First-principles data

- Ru(0001) slab with an ordered (2×2) overlayer of O adatoms in threefold hcp positions (¼ monolayer), surface O atom (bonded to 2 Ru, and to Hf of the adsorbate; 0.5 Å above the adsorbate-free surface's top heavy atom) beside intact adsorbed HfI4, θ = 0.99 nm⁻²: r2SCAN+rVV10 (remark: partly dissociated, with a bond stretched by over 18%; a bond of the surface opens) O-Ru bond length (min) 2.14 angstrom, maximum O–Ru bond length 2.19 angstrom, length of the O-Hf bond to the adsorbed species 1.92 angstrom